According to r²SCAN, ordered AuSb0.5As0.5 (R-3m) has a mean Au Bader volume of 22.3 Å^3, a mean Sb Bader volume of 21.8 Å^3 and a mean As Bader volume of 18.6 Å^3.
At the r²SCAN level, VNa2OF5 (P1) shows a mean Na Bader volume of 8.6 Å^3, a mean V Bader volume of 6.0 Å^3, a mean O Bader volume of 18.0 Å^3 and a mean F Bader volume of 16.4 Å^3.
According to r2SCAN+rVV10, Al3Ba3P5 (R-3c) has a mean Ba Bader volume of 28.5 Å^3, a mean Al Bader volume of 6.4 Å^3 and a mean P Bader volume of 38.2 Å^3.
According to r²SCAN, RhFe7 (Im-3m) has a mean Fe Bader volume of 11.6 Å^3 and a mean Rh Bader volume of 16.3 Å^3.
According to r²SCAN, Mo2W5Ta5 (C2/m) has a mean Ta Bader volume of 15.2 Å^3, a mean W Bader volume of 18.1 Å^3 and a mean Mo Bader volume of 16.3 Å^3.
According to r2SCAN+rVV10, Zr2GaTe4 (C2/m) has a mean Ga Bader volume of 22.5 Å^3, a mean Zr Bader volume of 15.4 Å^3 and a mean Te Bader volume of 40.1 Å^3.
At the r2SCAN+rVV10 level, V2TiCrO10 (P-4m2) shows a mean Cr Bader volume of 7.0 Å^3, a mean Ti Bader volume of 8.4 Å^3, a mean V Bader volume of 6.6 Å^3 and a mean O Bader volume of 14.8 Å^3.
At the r²SCAN level, Co2Sc2Si2C (C2/m) shows a mean Sc Bader volume of 10.5 Å^3, a mean Co Bader volume of 13.2 Å^3, a mean Si Bader volume of 17.3 Å^3 and a mean C Bader volume of 12.2 Å^3.
According to r²SCAN, AlGa2ZnSr (I-4m2) has a mean Sr Bader volume of 18.9 Å^3, a mean Zn Bader volume of 18.6 Å^3, a mean Ga Bader volume of 25.6 Å^3 and a mean Al Bader volume of 13.4 Å^3.
At the r2SCAN+rVV10 level, RbRe3Br10 (C2/m) shows a mean Rb Bader volume of 27.5 Å^3, a mean Re Bader volume of 14.6 Å^3 and a mean Br Bader volume of 33.4 Å^3.
According to r²SCAN, Nb3P (I-4) has a mean Nb Bader volume of 16.0 Å^3 and a mean P Bader volume of 17.9 Å^3.
At the r²SCAN level, Ni3Mn (Pmmm) shows a mean Mn Bader volume of 10.5 Å^3 and a mean Ni Bader volume of 11.5 Å^3.
According to r²SCAN, LaB2C2 (I4/mcm) has a mean La Bader volume of 19.9 Å^3, a mean B Bader volume of 3.8 Å^3 and a mean C Bader volume of 15.3 Å^3.
At the r²SCAN level, Cr6TbGe6 (Amm2) shows a mean Tb Bader volume of 16.3 Å^3, a mean Cr Bader volume of 12.2 Å^3 and a mean Ge Bader volume of 19.5 Å^3.
According to r²SCAN, Pt3CoCa2Ge4 (P-4m2) has a mean Ca Bader volume of 13.4 Å^3, a mean Co Bader volume of 14.9 Å^3, a mean Pt Bader volume of 24.6 Å^3 and a mean Ge Bader volume of 16.7 Å^3.
At the r2SCAN+U level, FeBiO4 (Cmmm) shows a mean Bi Bader volume of 12.6 Å^3, a mean Fe Bader volume of 7.8 Å^3 and a mean O Bader volume of 13.0 Å^3.